Calculated properties

AgCuIrF6 (space group P42nm); r²SCAN; d(log moment)/d(log volume): -0.05; bulk modulus of elasticity: 81.8 GPa
La2FeO5 (space group Pnma); r²SCAN+U; d(log moment)/d(log volume): 0.20; bulk modulus of elasticity: 113 GPa